With r2SCAN, we obtain for intermetallic W5Mo (space group Cmmm) an unscreened free-electron (Drude) plasma energy of 7.22 eV, a minimum unscreened plasma energy over polarizations of 7.10 eV, a lowest-energy plasmon of 15.73 eV, a solar absorptance of an opaque sample of 38 %, a visible transmittance T_vis at a film thickness of 10 nm of 17 % and a width of the hyperbolic frequency range of 0.00 eV. Calculations on the yttrium nickel silicide Y2NiSi (space group P21/m) with r2SCAN yield an unscreened free-electron (Drude) plasma energy of 2.07 eV, a minimum unscreened plasma energy over polarizations of 1.06 eV, a lowest-energy plasmon of 14.35 eV, a solar absorptance of an opaque sample of 47 %, a visible transmittance T_vis at a film thickness of 10 nm of 29 % and a width of the hyperbolic frequency range of 0.00 eV. Calculations on CaMgGa2 (space group P4/mmm) with r2SCAN yield an unscreened free-electron (Drude) plasma energy of 6.78 eV, a minimum unscreened plasma energy over polarizations of 4.69 eV, a lowest-energy plasmon of 12.61 eV, a localized surface plasmon resonance quality factor −ε1/ε2 at 633 nm of 1.5, a solar absorptance of an opaque sample of 25 % and a visible transmittance T_vis at a film thickness of 10 nm of 35 %. Calculations on intermetallic CoNiGa2 (space group P4/mmm) with r2SCAN yield an unscreened free-electron (Drude) plasma energy of 6.27 eV, a minimum unscreened plasma energy over polarizations of 5.71 eV, a lowest-energy plasmon of 18.09 eV, a solar absorptance of an opaque sample of 45 %, a visible transmittance T_vis at a film thickness of 10 nm of 38 % and a width of the hyperbolic frequency range of 0.00 eV. With r2SCAN, we obtain for Ba4Pt2Ag5 (space group P2/m) an unscreened free-electron (Drude) plasma energy of 2.79 eV, a minimum unscreened plasma energy over polarizations of 2.69 eV, a localized surface plasmon resonance quality factor −ε1/ε2 at 633 nm of 0.05, a solar absorptance of an opaque sample of 52 %, a visible transmittance T_vis at a film thickness of 10 nm of 40 % and a width of the hyperbolic frequency range of 0.00 eV. Calculations on TiHfSbP (space group P-3m1) with r2SCAN yield an unscreened free-electron (Drude) plasma energy of 2.40 eV, a minimum unscreened plasma energy over polarizations of 2.10 eV, a lowest-energy plasmon of 18.63 eV, a solar absorptance of an opaque sample of 48 %, a visible transmittance T_vis at a film thickness of 10 nm of 28 % and a width of the hyperbolic frequency range of 0.00 eV. Calculations on B33 NiZr (space group Cmcm) with r2SCAN yield an unscreened free-electron (Drude) plasma energy of 3.68 eV, a minimum unscreened plasma energy over polarizations of 3.30 eV, a lowest-energy plasmon of 15.49 eV, a solar absorptance of an opaque sample of 41 %, a visible transmittance T_vis at a film thickness of 10 nm of 22 % and a width of the hyperbolic frequency range of 0.00 eV. Calculations on TiNbB4 (space group P6/mmm) with r2SCAN yield an unscreened free-electron (Drude) plasma energy of 6.78 eV, a minimum unscreened plasma energy over polarizations of 6.70 eV, a lowest-energy plasmon of 23.32 eV, a localized surface plasmon resonance quality factor −ε1/ε2 at 633 nm of 0.35, a solar absorptance of an opaque sample of 37 % and a visible transmittance T_vis at a film thickness of 10 nm of 30 %. With r2SCAN, we obtain for the niobium ruthenium telluride Nb2RuTe4 (space group C2/m) an unscreened free-electron (Drude) plasma energy of 2.16 eV, a minimum unscreened plasma energy over polarizations of 2.01 eV, a lowest-energy plasmon of 19.38 eV, a solar absorptance of an opaque sample of 54 %, a visible transmittance T_vis at a film thickness of 10 nm of 28 % and a width of the hyperbolic frequency range of 0.00 eV. With r2SCAN, we obtain for Y3GeS2 (space group P-3m1) an unscreened free-electron (Drude) plasma energy of 3.82 eV, a minimum unscreened plasma energy over polarizations of 3.57 eV, a lowest-energy plasmon of 16.84 eV, a solar absorptance of an opaque sample of 59 %, a visible transmittance T_vis at a film thickness of 10 nm of 47 % and a width of the hyperbolic frequency range of 0.00 eV. With r2SCAN, we obtain for intermetallic Sc3Ni2PdSn3 (space group P-62m) an unscreened free-electron (Drude) plasma energy of 2.89 eV, a minimum unscreened plasma energy over polarizations of 0.97 eV, a lowest-energy plasmon of 14.62 eV, a solar absorptance of an opaque sample of 45 %, a visible transmittance T_vis at a film thickness of 10 nm of 19 % and a width of the hyperbolic frequency range of 0.32 eV. Calculations on intermetallic YNbGa (space group P4/nmm) with r2SCAN yield an unscreened free-electron (Drude) plasma energy of 3.64 eV, a minimum unscreened plasma energy over polarizations of 1.59 eV, a lowest-energy plasmon of 15.30 eV, a localized surface plasmon resonance quality factor −ε1/ε2 at 633 nm of 0.02, a solar absorptance of an opaque sample of 44 % and a visible transmittance T_vis at a film thickness of 10 nm of 26 %. Calculations on Y3O2N (space group Pnma) with r2SCAN yield an unscreened free-electron (Drude) plasma energy of 5.86 eV, a minimum unscreened plasma energy over polarizations of 5.48 eV, a lowest-energy plasmon of 3.06 eV, a spectral width of the transmission window above the plasmon of 0.71 eV, a localized surface plasmon resonance quality factor −ε1/ε2 at 633 nm of 6.1 and a solar absorptance of an opaque sample of 16 %. Calculations on SnSbAs (space group P3m1) with r2SCAN+rVV10 yield an unscreened free-electron (Drude) plasma energy of 9.90 eV, a lowest-energy plasmon of 5.56 eV, a localized surface plasmon resonance quality factor −ε1/ε2 at 633 nm of 2.6, a solar absorptance of an opaque sample of 10 %, a visible transmittance T_vis at a film thickness of 10 nm of 16 % and a width of the hyperbolic frequency range of 0.00 eV. With r2SCAN, we obtain for intermetallic Nb2ZnAl3 (space group P63/mmc) an unscreened free-electron (Drude) plasma energy of 3.72 eV, a minimum unscreened plasma energy over polarizations of 3.50 eV, a lowest-energy plasmon of 17.31 eV, a solar absorptance of an opaque sample of 45 %, a visible transmittance T_vis at a film thickness of 10 nm of 21 % and a width of the hyperbolic frequency range of 0.00 eV. Calculations on the lanthanum magnesium arsenide La2MgAs2 (space group P4/mbm) with r2SCAN+rVV10 yield an unscreened free-electron (Drude) plasma energy of 1.61 eV, a lowest-energy plasmon of 13.28 eV, a solar absorptance of an opaque sample of 58 %, a visible transmittance T_vis at a film thickness of 10 nm of 31 %, a width of the hyperbolic frequency range of 0.00 eV and an average interband ε₂ between 800 and 2500 nm of 8.3.